{"formula": "orthorhombic potassium gallium arsenide K3GaAs2", "sg": "No. 72", "case": "(100) surface", "xc": "r2SCAN+rVV10", "VBM depth below vacuum (semi-local functional) [eV]": 2.43, "χ (semilocal DFT) [eV]": 1.32}
{"formula": "monoclinic La9Gd3OCl34", "sg": "No. 6", "xc": "an estimate of Ce³⁺'s light (r2SCAN+U ΔSCF and a learned potential's force constants)", "estimated Stokes shift of the Ce³⁺ emission [eV]": 0.10, "predicted full width at half maximum of each of the two Ce³⁺ emission sub-bands at 300 K [meV]": 124}
{"formula": "rhombohedral ThMo6Se3S5", "sg": "No. 146", "xc": "DD-RSH-CAM with spin-orbit coupling", "calculated difference between the lowest direct and fundamental band gaps (E_dir − Eg) in DD-RSH-CAM [eV]": 0.22}
{"formula": "tetragonal barium scandium indium oxide Ba2Sc5In3O2", "sg": "No. 139", "xc": "r²SCAN", "calculated energy band gap [eV]": 0.0}
{"formula": "orthorhombic cesium tin fluoride Cs2SnF4", "sg": "No. 59", "case": "(011) surface", "xc": "r²SCAN", "χ (semilocal DFT) [eV]": 1.02, "VBM depth below vacuum (semi-local functional) [eV]": 4.99}
{"formula": "Ta6Nb3Hg3N4", "sg": "P-31m", "xc": "GGA-PBEsol", "shear elastic modulus [GPa]": 88, "elastic modulus (E) [GPa]": 232}
{"formula": "monoclinic magnesium iron oxide MgFeO2", "sg": "No. 14", "xc": "r2SCAN+U", "maximum on-site magnetic moment [μ_B]": 3.38, "saturation magnetisation μ_0M_s [T]": 0.00, "energy of the lowest non-ferromagnetic order relative to the ferromagnetic state [meV per magnetic atom]": -44}
{"formula": "cubic lutetium scandium antimonide LuSc3Sb4", "sg": "No. 221", "xc": "r²SCAN", "atomic volume [A^3/atom]": 26}